We ran DFT (LDA) on the (0 1 0) CuLi2O2 surface in Immm (5.4 Å thick film) and found that its mean distance to the nearest neighbour is 1.867 Å, its distance between the film's outermost nuclei is 3.727 Å and its shortest distance between two atoms is 1.826 Å.
We ran DFT-PBE on the (11-20) SnGe4C surface in P3m1 (3.9 Å thick film) and found that its mean distance to the nearest neighbour is 2.245 Å, its distance between the film's outermost nuclei is 3.191 Å and its shortest distance between two atoms is 1.933 Å.
When the (0001) surface of hcp Pd in P63/mmc (11.4 Å film) is calculated with DFT-PBEsol, the mean distance to the nearest neighbour is 2.725 Å, the distance between the film's outermost nuclei is 9.104 Å and the shortest distance between two atoms is 2.725 Å.
We ran DFT-r2SCAN on the (010) surface of W3MoSi8 in Cmmm (11.7 Å film) and found that its mean distance to the nearest neighbour is 2.544 Å, its distance between the film's outermost nuclei is 10.22 Å and its shortest distance between two atoms is 2.493 Å.
When the (10-10) In3Ag2 surface in P-3m1 (8.1 Å thick film) is calculated with DFT-PBEsol, the mean distance to the nearest neighbour is 2.785 Å, the distance between the film's outermost nuclei is 6.440 Å and the shortest distance between two atoms is 2.751 Å.
When the (0 1 0) PdPtGeSi surface in P2_1/m (7.2 Å thick film) is calculated with DFT-PBE, the mean distance to the nearest neighbour is 2.416 Å, the distance between the film's outermost nuclei is 5.621 Å and the shortest distance between two atoms is 2.357 Å.
When the (0 0 1) ordered RuSbTe0.5S0.5 surface in P2_1 (18.0 Å thick film) is calculated with DFT-PBE, the mean distance to the nearest neighbour is 2.481 Å, the distance between the film's outermost nuclei is 16.98 Å and the shortest distance between two atoms is 2.243 Å.
We ran DFT-PBE on the (110) surface of NiCuAl2 in P4/mmm (6.2 Å film) and found that its mean distance to the nearest neighbour is 2.497 Å, its distance between the film's outermost nuclei is 4.272 Å and its shortest distance between two atoms is 2.415 Å.
When the (10-10) surface of Ti in P6/mmm (18.5 Å film) is calculated with DFT-PBE, the mean distance to the nearest neighbour is 2.669 Å, the distance between the film's outermost nuclei is 16.87 Å and the shortest distance between two atoms is 2.580 Å.
We ran DFT-PBE on the (0 0 1) TiN surface (17.0 Å thick film) and found that its mean distance to the nearest neighbour is 2.093 Å, its distance between the film's outermost nuclei is 15.00 Å and its shortest distance between two atoms is 1.999 Å.
When the (110) surface of Ni2Au3Al3 in P4mm (9.2 Å film) is calculated with DFT-PBEsol, the mean distance to the nearest neighbour is 2.529 Å, the distance between the film's outermost nuclei is 7.304 Å and the shortest distance between two atoms is 2.381 Å.
We ran DFT (LDA) on the (1 1 0) LiMgPdSn-type CoFeRuSi surface (6.0 Å thick film) and found that its mean distance to the nearest neighbour is 2.398 Å, its distance between the film's outermost nuclei is 4.131 Å and its shortest distance between two atoms is 2.337 Å.
When the (010) surface of Ta2WMo in Immm (4.6 Å film) is calculated with DFT-PBEsol, the mean distance to the nearest neighbour is 2.650 Å, the distance between the film's outermost nuclei is 2.292 Å and the shortest distance between two atoms is 2.543 Å.
We ran DFT-PBEsol on the (1 1 0) Cu surface (3.8 Å thick film) and found that its mean distance to the nearest neighbour is 2.432 Å, its distance between the film's outermost nuclei is 2.399 Å and its shortest distance between two atoms is 2.399 Å.
We ran DFT-PBEsol on the (11-20) InTaSe2 surface in P-6m2 (10.2 Å thick film) and found that its mean distance to the nearest neighbour is 2.640 Å, its distance between the film's outermost nuclei is 8.760 Å and its shortest distance between two atoms is 2.448 Å.
We ran DFT-PBE on a film with its surfaces parallel to the (11-20) planes of NbHfC2 (~8 Å slab cut parallel to {110} of the cubic parent structure, with W occupying the outermost Nb sites) and found that its mean distance to the nearest neighbour is 2.151 Å, its height between the outermost atoms is 6.417 Å and its distance from a replaced site to the nearest atom of the rest of the film is 2.024 Å.